First-principles data

* TiN in Fm-3m, (5 5 3) slab, unreconstructed, vicinal to Ti-ended (111), second lowest-energy edge termination in PBEsol at midway chemical potentials, whose least coordinated atom is Ti with 2 neighbours, with 0.33 fewer N atoms per period than the crystal and its terraces would have: LDA on rescaled PBEsol geometries (remark: not checked against measurements) work function 4.28 eV [expt.: TiN (Fm-3m): work function = 3.74 eV]
* TaN in P-62m, (10-11) slab, ε-phase structure, 17.1 Å slab, relaxed in the 1×1 cell, cut between atomic planes 0.53 Å apart, with N outermost on both sides: r2SCAN meta-GGA (remark: r2SCAN probably overstates the clean faces' magnetism) work function 4.02 eV [expt.: TaN (phase not stated): work function = 4.3 eV (film, approximate, gate metal)]
* Co in P63/mmc, (30-32) surface, unreconstructed, terrace ending in a close pair of planes, vicinal to (10-11), lowest-energy edge termination in PBEsol, whose least coordinated atom is Co with 8 neighbours: r2SCAN+rVV10 on rescaled PBEsol geometries (remark: not checked against measurements) work function 4.84 eV [expt.: Co (hcp, P63/mmc): work function = 5 eV]
* MoSi2, (3 3 -2) free surface, C11b structure, unreconstructed, vicinal to (110), second lowest-energy edge termination in PBEsol at midway chemical potentials, whose least coordinated atom is Si with 5 neighbours, stoichiometric: DFT (PBEsol) (remark: not checked against measurements) work function 4.41 eV